bare Co(0001), surface Co atom (bonded to H and 9 Co, and to Si of the adsorbate; 0.1 Å above the adsorbate-free surface's top heavy atom; one of 3 alike) beside reacted SiH3Cl (split into ClH2Si (on Co) and H (on Co)), coverage 1.19 per nm²
functional: r²SCAN ΔSCF on r²SCAN+rVV10 geometries
remark: its lab check passed, but had no case like this; its calibration, in a metal, may not carry over; other products may be lower; about the mean of a spin-split line
core-level Co 2p3/2 binding energy (from the Fermi level, calibrated to one measured line): 778.47 eV